Calculated properties

| Compound | Space group | Case | Functional | Volume [A^3/atom] |
|---|---|---|---|---|
| Ca2WN2 | C2/m | +1.5% biaxial strain in the (100) plane | PBE | 17.2 |
| BiSbSe3 | Cc | -1% biaxial strain in the (100) plane | PBE | 30.2 |